First-principles data

We ran r2SCAN+rVV10 on monoclinic Ba₆IrO₂ (barium iridium oxide) in #15 and found that its net magnetic moment μ is 0.1 Bohr magnetons per atom.

We ran r2SCAN+rVV10 on tetragonal CuTe (copper telluride) in #129 and found that its net magnetic moment μ is 0.0 Bohr magnetons per atom.